When substitutional iron on the gallium site next to substitutional arsenic on the nitrogen site (Fe(Ga)–As(N)) in hexagonal GaN (charge -1, spin 2, about C1 symmetry) is calculated with HSE, the net spin on all the As atoms is 0.05 electrons, the net spin on all the Fe atoms is 3.54 electrons, the net spin on all the Ga atoms is 0.10 electrons and the net spin on all the N atoms is 0.31 electrons.